- ZnGaInO$_{4}$ (#10), O-site N (N$_{O}$), Ga and Zn ordered in rows, charge +1, spin 1, on the O site with 2 Ga and 2 Zn at a mean 1.99 Å, about Cs symmetry, nucleus: In with 6 O at 2.15 to 2.25 Å, 3.12 Å from the atom with the most spin: r2SCAN on HSE06 geometries (remark: this charge is never the stable one; the isotropic part lacks core polarization) ¹¹⁵In isotropic hyperfine constant -25.9 MHz, b(¹¹⁵In) (A∥ = a + 2b) -0.18 MHz
- amorphous Si$_{3}$N$_{4}$ surface with 4.3 NH$_{2}$ nm⁻² and 4.3 NH nm⁻², reaction N-H* + MoO2Cl2 → N-MoO2Cl* + HCl at a full inhibitor layer of trichloro(propyl)silane (bound by Si(nPr)Cl3 + H* → SiC3H7Cl2* + HCl; 2.6 per nm²), supercell area of 1.16 nm²: optB88-vdW//r2SCAN+rVV10 (remark: not checked against measurements; from a constrained structure, not a true saddle; its edge-sharing tetrahedra may be unusually reactive; one patch of a glass that a learned potential made; the products lie above the transition state; the slab has a lower form) E$_{TS}$ relative to the separated reactants 0.33 eV